KLaSSe(112̄0) slab in R3m, film thickness 8.6 Å by hybrid DFT (HSE06) => calculated band gap 3.24 eV
SrIrRh₂Ga₄(101̄0) slab in R3̄m, film thickness 6.1 Å by r2SCAN+SOC (remark: doubtful: it includes the strain energy of another functional's geometry) => surface energy 1.46 J/m^2
Mg2Ga in R32, (10-10) surface, 9.2 Å film by DFT (PBEsol) => electron work function 3.52 eV
Hg₂Zn₃S₅(100) slab in Imm2, film thickness 3.9 Å by DFT (r2SCAN) => IP 6.17 eV
Y₄InSnC₂ in P6̄m2, Si_In defect, 1/4 substitution by MACE-MPA-0 (machine-learned potential) => substitution energy E_sub 0.27 eV
ZrNi₃Zn₂(101̄0) slab in P3̄m1, film thickness 10.8 Å by hybrid DFT (HSE06) => density of states within about 0.2 eV of the Fermi energy 0.429 states/eV per atom
Ca₂ScAgTe₄ in P2/m, Na_Ca defect (site 2 of 2), 1/8 substitution by vdW-DF-C09 (remark: doubtful: it includes the strain energy of another functional's geometry) => substitution energy E_sub 1.97 eV
AuGaSe₂ in I4̄2m by DFT (PBEsol) => compression modulus 30 GPa